Calculations on CoFe2Ni2Pt3 (space group #160) with GGA-PBE (remark: doubtful: the cell and its end members may not have kept one structure) yield an enthalpy of mixing ΔH_mix from the R3m end members FeCo2Ni and FePt2Ni of 28.25 meV per atom.